First-principles data

Task: estimate the binary-encounter-Bethe (BEB) theory on Hartree-Fock orbitals with an ωB97M-V threshold result for gaseous Ru(EtCp)Et (name: ethyl(ethylcyclopentadienyl)ruthenium) (remark: not checked against measurements; Hartree-Fock's electronic state may differ from DFT's).
Answer: electron-impact total ionization cross section (TICS) at 8 eV 0.395 Å², electron-impact total ionization cross section (TICS) at 10 eV 1.16 Å², electron-impact total ionization cross section (TICS) at 12 eV 2.66 Å², electron-impact total ionization cross section (TICS) at 15 eV 5.30 Å², electron-impact total ionization cross section (TICS) at 20 eV 11.0 Å² and electron-impact total ionization cross section (TICS) at 30 eV 19.5 Å²

Q: What does binary-encounter-Bethe (BEB) theory on Hartree-Fock orbitals with an ωB97M-V threshold give for gaseous HfI(NMe2)2 (name: bis(dimethylamido)iodohafnium) (remark: not checked against measurements; Hartree-Fock's electronic state may differ from DFT's)?
A: The electron-impact total ionization cross section (TICS) at 8 eV is 0.491 Å², the electron-impact total ionization cross section (TICS) at 10 eV is 1.06 Å², the electron-impact total ionization cross section (TICS) at 12 eV is 2.89 Å², the electron-impact total ionization cross section (TICS) at 15 eV is 5.88 Å², the electron-impact total ionization cross section (TICS) at 20 eV is 11.3 Å² and the electron-impact total ionization cross section (TICS) at 30 eV is 18.7 Å².

Task: estimate the binary-encounter-Bethe (BEB) theory on Hartree-Fock orbitals with an ωB97M-V threshold result for gaseous V(OMe)2 (name: dimethoxovanadium) (remark: not checked against measurements; Hartree-Fock's electronic state may differ from DFT's).
Answer: electron-impact total ionization cross section (TICS) at 8 eV 0.0514 Å², electron-impact total ionization cross section (TICS) at 10 eV 0.199 Å², electron-impact total ionization cross section (TICS) at 12 eV 0.450 Å², electron-impact total ionization cross section (TICS) at 15 eV 1.57 Å², electron-impact total ionization cross section (TICS) at 20 eV 3.92 Å² and electron-impact total ionization cross section (TICS) at 30 eV 7.68 Å²

Task: estimate the binary-encounter-Bethe (BEB) theory on Hartree-Fock orbitals with an ωB97M-V threshold result for gaseous HfCl(NH2) (name: amidochlorohafnium) (remark: not checked against measurements; Hartree-Fock's electronic state may differ from DFT's; the spin-orbit correction may lower a closed shell slightly too much).
Answer: electron-impact total ionization cross section (TICS) at 8 eV 0.242 Å², electron-impact total ionization cross section (TICS) at 10 eV 1.04 Å², electron-impact total ionization cross section (TICS) at 12 eV 1.76 Å², electron-impact total ionization cross section (TICS) at 15 eV 3.31 Å², electron-impact total ionization cross section (TICS) at 20 eV 5.79 Å² and electron-impact total ionization cross section (TICS) at 30 eV 8.67 Å²

Task: estimate the binary-encounter-Bethe (BEB) theory on Hartree-Fock orbitals with an ωB97M-V threshold result for gaseous Ru(CO)3 (name: tricarbonylruthenium) (remark: not checked against measurements; Hartree-Fock's electronic state may differ from DFT's).
Answer: electron-impact total ionization cross section (TICS) at 8 eV 0.0110 Å², electron-impact total ionization cross section (TICS) at 10 eV 0.400 Å², electron-impact total ionization cross section (TICS) at 12 eV 1.12 Å², electron-impact total ionization cross section (TICS) at 15 eV 2.24 Å², electron-impact total ionization cross section (TICS) at 20 eV 4.27 Å² and electron-impact total ionization cross section (TICS) at 30 eV 8.25 Å²

Q: What does binary-encounter-Bethe (BEB) theory on Hartree-Fock orbitals with an ωB97M-V threshold give for gaseous MoCp(OMe) (name: (cyclopentadienyl)(methoxo)molybdenum) (remark: not checked against measurements; Hartree-Fock's electronic state may differ from DFT's)?
A: The electron-impact total ionization cross section (TICS) at 8 eV is 0.289 Å², the electron-impact total ionization cross section (TICS) at 10 eV is 1.04 Å², the electron-impact total ionization cross section (TICS) at 12 eV is 2.32 Å², the electron-impact total ionization cross section (TICS) at 15 eV is 4.46 Å², the electron-impact total ionization cross section (TICS) at 20 eV is 8.57 Å² and the electron-impact total ionization cross section (TICS) at 30 eV is 14.7 Å².

Q: What does binary-encounter-Bethe (BEB) theory on Hartree-Fock orbitals with an ωB97M-V threshold give for gaseous MoCpH(CO)3 (name: tricarbonyl(cyclopentadienyl)hydridomolybdenum) (remark: not checked against measurements; Hartree-Fock's electronic state may differ from DFT's)?
A: The electron-impact total ionization cross section (TICS) at 8 eV is 0.0210 Å², the electron-impact total ionization cross section (TICS) at 10 eV is 0.544 Å², the electron-impact total ionization cross section (TICS) at 12 eV is 1.69 Å², the electron-impact total ionization cross section (TICS) at 15 eV is 3.52 Å², the electron-impact total ionization cross section (TICS) at 20 eV is 7.50 Å² and the electron-impact total ionization cross section (TICS) at 30 eV is 14.6 Å².

Q: What does binary-encounter-Bethe (BEB) theory on Hartree-Fock orbitals with an ωB97M-V threshold give for gaseous TaCl4 (name: tantalum tetrachloride) (remark: not checked against measurements; Hartree-Fock's electronic state may differ from DFT's)?
A: The electron-impact total ionization cross section (TICS) at 8 eV is 0.0233 Å², the electron-impact total ionization cross section (TICS) at 10 eV is 0.233 Å², the electron-impact total ionization cross section (TICS) at 12 eV is 0.425 Å², the electron-impact total ionization cross section (TICS) at 15 eV is 1.48 Å², the electron-impact total ionization cross section (TICS) at 20 eV is 5.50 Å² and the electron-impact total ionization cross section (TICS) at 30 eV is 10.7 Å².

Task: estimate the binary-encounter-Bethe (BEB) theory on Hartree-Fock orbitals with an ωB97M-V threshold result for gaseous Ru(CO)4(OH2) (name: aquatetracarbonylruthenium) (remark: not checked against measurements; Hartree-Fock's electronic state may differ from DFT's).
Answer: electron-impact total ionization cross section (TICS) at 8 eV 0.0317 Å², electron-impact total ionization cross section (TICS) at 10 eV 0.547 Å², electron-impact total ionization cross section (TICS) at 12 eV 1.21 Å², electron-impact total ionization cross section (TICS) at 15 eV 2.34 Å², electron-impact total ionization cross section (TICS) at 20 eV 4.74 Å² and electron-impact total ionization cross section (TICS) at 30 eV 10.1 Å²

Q: What does binary-encounter-Bethe (BEB) theory on Hartree-Fock orbitals with an ωB97M-V threshold give for gaseous GaMe(OSiMe3) (name: methyl(trimethylsiloxo)gallium) (remark: not checked against measurements)?
A: The electron-impact total ionization cross section (TICS) at 8 eV is 0.0636 Å², the electron-impact total ionization cross section (TICS) at 10 eV is 0.347 Å², the electron-impact total ionization cross section (TICS) at 12 eV is 0.792 Å², the electron-impact total ionization cross section (TICS) at 15 eV is 2.20 Å², the electron-impact total ionization cross section (TICS) at 20 eV is 6.62 Å² and the electron-impact total ionization cross section (TICS) at 30 eV is 12.7 Å².

Q: What does binary-encounter-Bethe (BEB) theory on Hartree-Fock orbitals with an ωB97M-V threshold give for gaseous ZrMe3 (name: trimethylzirconium) (remark: not checked against measurements; Hartree-Fock's electronic state may differ from DFT's)?
A: The electron-impact total ionization cross section (TICS) at 8 eV is 0.329 Å², the electron-impact total ionization cross section (TICS) at 10 eV is 0.731 Å², the electron-impact total ionization cross section (TICS) at 12 eV is 1.61 Å², the electron-impact total ionization cross section (TICS) at 15 eV is 3.26 Å², the electron-impact total ionization cross section (TICS) at 20 eV is 6.78 Å² and the electron-impact total ionization cross section (TICS) at 30 eV is 11.1 Å².

Q: What does binary-encounter-Bethe (BEB) theory on Hartree-Fock orbitals with an ωB97M-V threshold give for gaseous V(NEtMe)3 (name: tris(ethylmethylamido)vanadium) (remark: not checked against measurements; its ionization threshold is unsure; Hartree-Fock's electronic state may differ from DFT's)?
A: The electron-impact total ionization cross section (TICS) at 8 eV is 0.216 Å², the electron-impact total ionization cross section (TICS) at 10 eV is 0.844 Å², the electron-impact total ionization cross section (TICS) at 12 eV is 1.83 Å², the electron-impact total ionization cross section (TICS) at 15 eV is 4.53 Å², the electron-impact total ionization cross section (TICS) at 20 eV is 11.6 Å² and the electron-impact total ionization cross section (TICS) at 30 eV is 22.5 Å².

Q: What does binary-encounter-Bethe (BEB) theory on Hartree-Fock orbitals with an ωB97M-V threshold give for gaseous Mo(NH2)4 (name: tetraamidomolybdenum) (remark: not checked against measurements; Hartree-Fock's electronic state may differ from DFT's)?
A: The electron-impact total ionization cross section (TICS) at 8 eV is 0.534 Å², the electron-impact total ionization cross section (TICS) at 10 eV is 1.05 Å², the electron-impact total ionization cross section (TICS) at 12 eV is 2.03 Å², the electron-impact total ionization cross section (TICS) at 15 eV is 3.79 Å², the electron-impact total ionization cross section (TICS) at 20 eV is 7.16 Å² and the electron-impact total ionization cross section (TICS) at 30 eV is 11.8 Å².

Task: estimate the binary-encounter-Bethe (BEB) theory on Hartree-Fock orbitals with an ωB97M-V threshold result for gaseous In(OiPr)2 (name: diisopropoxoindium) (remark: not checked against measurements).
Answer: electron-impact total ionization cross section (TICS) at 8 eV 0.0200 Å², electron-impact total ionization cross section (TICS) at 10 eV 0.256 Å², electron-impact total ionization cross section (TICS) at 12 eV 0.688 Å², electron-impact total ionization cross section (TICS) at 15 eV 2.26 Å², electron-impact total ionization cross section (TICS) at 20 eV 6.79 Å² and electron-impact total ionization cross section (TICS) at 30 eV 13.8 Å²

Task: estimate the binary-encounter-Bethe (BEB) theory on Hartree-Fock orbitals with an ωB97M-V threshold result for gaseous Ni(C2H4)(CO) (name: carbonyl(ethylene)nickel) (remark: not checked against measurements; its ionization threshold is unsure; Hartree-Fock's electronic state may differ from DFT's).
Answer: electron-impact total ionization cross section (TICS) at 8 eV 0.0671 Å², electron-impact total ionization cross section (TICS) at 10 eV 0.258 Å², electron-impact total ionization cross section (TICS) at 12 eV 0.607 Å², electron-impact total ionization cross section (TICS) at 15 eV 1.40 Å², electron-impact total ionization cross section (TICS) at 20 eV 3.12 Å² and electron-impact total ionization cross section (TICS) at 30 eV 6.31 Å²

Q: What does binary-encounter-Bethe (BEB) theory on Hartree-Fock orbitals with an ωB97M-V threshold give for gaseous ReO(NMe2) (name: (dimethylamido)oxorhenium) (remark: not checked against measurements; Hartree-Fock's electronic state may differ from DFT's)?
A: The electron-impact total ionization cross section (TICS) at 8 eV is 0.0502 Å², the electron-impact total ionization cross section (TICS) at 10 eV is 0.408 Å², the electron-impact total ionization cross section (TICS) at 12 eV is 1.05 Å², the electron-impact total ionization cross section (TICS) at 15 eV is 2.25 Å², the electron-impact total ionization cross section (TICS) at 20 eV is 4.99 Å² and the electron-impact total ionization cross section (TICS) at 30 eV is 9.18 Å².

Q: What does binary-encounter-Bethe (BEB) theory on Hartree-Fock orbitals with an ωB97M-V threshold give for gaseous Fe(CO)4(OH2) (name: aquatetracarbonyliron) (remark: not checked against measurements; its ionization threshold is unsure; Hartree-Fock's electronic state may differ from DFT's)?
A: The electron-impact total ionization cross section (TICS) at 8 eV is 0.0633 Å², the electron-impact total ionization cross section (TICS) at 10 eV is 0.368 Å², the electron-impact total ionization cross section (TICS) at 12 eV is 0.726 Å², the electron-impact total ionization cross section (TICS) at 15 eV is 1.28 Å², the electron-impact total ionization cross section (TICS) at 20 eV is 3.12 Å² and the electron-impact total ionization cross section (TICS) at 30 eV is 7.84 Å².

Q: What does binary-encounter-Bethe (BEB) theory on Hartree-Fock orbitals with an ωB97M-V threshold give for gaseous Ge(vinyl)3 (name: trivinylgermanium) (remark: not checked against measurements)?
A: The electron-impact total ionization cross section (TICS) at 8 eV is 0.257 Å², the electron-impact total ionization cross section (TICS) at 10 eV is 0.676 Å², the electron-impact total ionization cross section (TICS) at 12 eV is 1.59 Å², the electron-impact total ionization cross section (TICS) at 15 eV is 3.69 Å², the electron-impact total ionization cross section (TICS) at 20 eV is 7.45 Å² and the electron-impact total ionization cross section (TICS) at 30 eV is 13.0 Å².

Task: estimate the binary-encounter-Bethe (BEB) theory on Hartree-Fock orbitals with an ωB97M-V threshold result for gaseous Si(OH)(OEt)2 (name: diethoxo(hydroxo)silicon) (remark: not checked against measurements).
Answer: electron-impact total ionization cross section (TICS) at 8 eV 0.0657 Å², electron-impact total ionization cross section (TICS) at 10 eV 0.332 Å², electron-impact total ionization cross section (TICS) at 12 eV 0.567 Å², electron-impact total ionization cross section (TICS) at 15 eV 1.59 Å², electron-impact total ionization cross section (TICS) at 20 eV 4.95 Å² and electron-impact total ionization cross section (TICS) at 30 eV 10.7 Å²

Q: What does binary-encounter-Bethe (BEB) theory on Hartree-Fock orbitals with an ωB97M-V threshold give for gaseous CoCp(OH2) (name: aqua(cyclopentadienyl)cobalt) (remark: not checked against measurements; Hartree-Fock's electronic state may differ from DFT's)?
A: The electron-impact total ionization cross section (TICS) at 8 eV is 0.468 Å², the electron-impact total ionization cross section (TICS) at 10 eV is 1.35 Å², the electron-impact total ionization cross section (TICS) at 12 eV is 2.23 Å², the electron-impact total ionization cross section (TICS) at 15 eV is 3.79 Å², the electron-impact total ionization cross section (TICS) at 20 eV is 6.83 Å² and the electron-impact total ionization cross section (TICS) at 30 eV is 11.7 Å².

Q: What does binary-encounter-Bethe (BEB) theory on Hartree-Fock orbitals with an ωB97M-V threshold give for gaseous InMe(nPr) (name: methyl(propyl)indium) (remark: not checked against measurements)?
A: The electron-impact total ionization cross section (TICS) at 8 eV is 0.308 Å², the electron-impact total ionization cross section (TICS) at 10 eV is 0.863 Å², the electron-impact total ionization cross section (TICS) at 12 eV is 1.54 Å², the electron-impact total ionization cross section (TICS) at 15 eV is 3.04 Å², the electron-impact total ionization cross section (TICS) at 20 eV is 6.45 Å² and the electron-impact total ionization cross section (TICS) at 30 eV is 11.1 Å².

Q: What does binary-encounter-Bethe (BEB) theory on Hartree-Fock orbitals with an ωB97M-V threshold give for gaseous GeMe3(NEt2) (name: (diethylamino)trimethylgermane) (remark: not checked against measurements)?
A: The electron-impact total ionization cross section (TICS) at 8 eV is 0.0964 Å², the electron-impact total ionization cross section (TICS) at 10 eV is 0.528 Å², the electron-impact total ionization cross section (TICS) at 12 eV is 1.09 Å², the electron-impact total ionization cross section (TICS) at 15 eV is 2.96 Å², the electron-impact total ionization cross section (TICS) at 20 eV is 8.61 Å² and the electron-impact total ionization cross section (TICS) at 30 eV is 16.9 Å².

Q: What does binary-encounter-Bethe (BEB) theory on Hartree-Fock orbitals with an ωB97M-V threshold give for gaseous TaCl2(NMe2) (name: dichloro(dimethylamido)tantalum) (remark: not checked against measurements; Hartree-Fock's electronic state may differ from DFT's; a ground state's spin is unsure; spin-contaminated)?
A: The electron-impact total ionization cross section (TICS) at 8 eV is 0.461 Å², the electron-impact total ionization cross section (TICS) at 10 eV is 1.12 Å², the electron-impact total ionization cross section (TICS) at 12 eV is 1.80 Å², the electron-impact total ionization cross section (TICS) at 15 eV is 3.63 Å², the electron-impact total ionization cross section (TICS) at 20 eV is 7.78 Å² and the electron-impact total ionization cross section (TICS) at 30 eV is 13.4 Å².

Q: What does binary-encounter-Bethe (BEB) theory on Hartree-Fock orbitals with an ωB97M-V threshold give for gaseous SnH2(NMe2)2 (name: bis(dimethylamido)dihydridotin) (remark: not checked against measurements)?
A: The electron-impact total ionization cross section (TICS) at 8 eV is 0.0174 Å², the electron-impact total ionization cross section (TICS) at 10 eV is 0.502 Å², the electron-impact total ionization cross section (TICS) at 12 eV is 1.17 Å², the electron-impact total ionization cross section (TICS) at 15 eV is 2.94 Å², the electron-impact total ionization cross section (TICS) at 20 eV is 7.26 Å² and the electron-impact total ionization cross section (TICS) at 30 eV is 13.8 Å².

Q: What does binary-encounter-Bethe (BEB) theory on Hartree-Fock orbitals with an ωB97M-V threshold give for gaseous CuCp(NH3) (name: ammine(cyclopentadienyl)copper) (remark: not checked against measurements; Hartree-Fock's electronic state may differ from DFT's)?
A: The electron-impact total ionization cross section (TICS) at 8 eV is 0.580 Å², the electron-impact total ionization cross section (TICS) at 10 eV is 1.58 Å², the electron-impact total ionization cross section (TICS) at 12 eV is 2.44 Å², the electron-impact total ionization cross section (TICS) at 15 eV is 4.06 Å², the electron-impact total ionization cross section (TICS) at 20 eV is 7.11 Å² and the electron-impact total ionization cross section (TICS) at 30 eV is 12.0 Å².

Task: estimate the binary-encounter-Bethe (BEB) theory on Hartree-Fock orbitals with an ωB97M-V threshold result for gaseous TaCl(OMe) (name: chloro(methoxo)tantalum) (remark: not checked against measurements; Hartree-Fock's electronic state may differ from DFT's; a ground state's spin is unsure; spin-contaminated).
Answer: electron-impact total ionization cross section (TICS) at 8 eV 0.0637 Å², electron-impact total ionization cross section (TICS) at 10 eV 0.605 Å², electron-impact total ionization cross section (TICS) at 12 eV 1.25 Å², electron-impact total ionization cross section (TICS) at 15 eV 2.81 Å², electron-impact total ionization cross section (TICS) at 20 eV 5.51 Å² and electron-impact total ionization cross section (TICS) at 30 eV 9.13 Å²

Task: estimate the binary-encounter-Bethe (BEB) theory on Hartree-Fock orbitals with an ωB97M-V threshold result for gaseous Ge(dmamp) (name: (1-dimethylamino-2-methyl-2-propoxo)germanium) (remark: not checked against measurements).
Answer: electron-impact total ionization cross section (TICS) at 8 eV 1.16 Å², electron-impact total ionization cross section (TICS) at 10 eV 1.89 Å², electron-impact total ionization cross section (TICS) at 12 eV 2.75 Å², electron-impact total ionization cross section (TICS) at 15 eV 4.49 Å², electron-impact total ionization cross section (TICS) at 20 eV 8.90 Å² and electron-impact total ionization cross section (TICS) at 30 eV 15.8 Å²

Task: estimate the binary-encounter-Bethe (BEB) theory on Hartree-Fock orbitals with an ωB97M-V threshold result for gaseous InMe2(AsH3) (name: (arsine)dimethylindium) (remark: not checked against measurements).
Answer: electron-impact total ionization cross section (TICS) at 8 eV 0.524 Å², electron-impact total ionization cross section (TICS) at 10 eV 1.13 Å², electron-impact total ionization cross section (TICS) at 12 eV 2.04 Å², electron-impact total ionization cross section (TICS) at 15 eV 3.68 Å², electron-impact total ionization cross section (TICS) at 20 eV 7.39 Å² and electron-impact total ionization cross section (TICS) at 30 eV 12.0 Å²

Q: What does binary-encounter-Bethe (BEB) theory on Hartree-Fock orbitals with an ωB97M-V threshold give for gaseous SiMe(OMe)2 (name: dimethoxo(methyl)silicon) (remark: not checked against measurements)?
A: The electron-impact total ionization cross section (TICS) at 8 eV is 0.115 Å², the electron-impact total ionization cross section (TICS) at 10 eV is 0.434 Å², the electron-impact total ionization cross section (TICS) at 12 eV is 0.705 Å², the electron-impact total ionization cross section (TICS) at 15 eV is 1.67 Å², the electron-impact total ionization cross section (TICS) at 20 eV is 4.43 Å² and the electron-impact total ionization cross section (TICS) at 30 eV is 9.01 Å².

Q: What does binary-encounter-Bethe (BEB) theory on Hartree-Fock orbitals with an ωB97M-V threshold give for gaseous Hf(OiPr)3 (name: triisopropoxohafnium) (remark: not checked against measurements; Hartree-Fock's electronic state may differ from DFT's)?
A: The electron-impact total ionization cross section (TICS) at 8 eV is 0.565 Å², the electron-impact total ionization cross section (TICS) at 10 eV is 1.05 Å², the electron-impact total ionization cross section (TICS) at 12 eV is 1.60 Å², the electron-impact total ionization cross section (TICS) at 15 eV is 3.90 Å², the electron-impact total ionization cross section (TICS) at 20 eV is 10.5 Å² and the electron-impact total ionization cross section (TICS) at 30 eV is 20.7 Å².

Task: estimate the binary-encounter-Bethe (BEB) theory on Hartree-Fock orbitals with an ωB97M-V threshold result for gaseous Nb(OH)3 (name: trihydroxoniobium) (remark: not checked against measurements; Hartree-Fock's electronic state may differ from DFT's; a ground state's spin is unsure).
Answer: electron-impact total ionization cross section (TICS) at 8 eV 0.538 Å², electron-impact total ionization cross section (TICS) at 10 eV 1.18 Å², electron-impact total ionization cross section (TICS) at 12 eV 1.71 Å², electron-impact total ionization cross section (TICS) at 15 eV 2.57 Å², electron-impact total ionization cross section (TICS) at 20 eV 4.51 Å² and electron-impact total ionization cross section (TICS) at 30 eV 7.40 Å²

Q: What does binary-encounter-Bethe (BEB) theory on Hartree-Fock orbitals with an ωB97M-V threshold give for gaseous RhCp(CO)(N2) (name: carbonyl(cyclopentadienyl)(dinitrogen)rhodium) (remark: not checked against measurements; Hartree-Fock's electronic state may differ from DFT's)?
A: The electron-impact total ionization cross section (TICS) at 8 eV is 0.194 Å², the electron-impact total ionization cross section (TICS) at 10 eV is 0.727 Å², the electron-impact total ionization cross section (TICS) at 12 eV is 1.67 Å², the electron-impact total ionization cross section (TICS) at 15 eV is 3.40 Å², the electron-impact total ionization cross section (TICS) at 20 eV is 7.06 Å² and the electron-impact total ionization cross section (TICS) at 30 eV is 13.4 Å².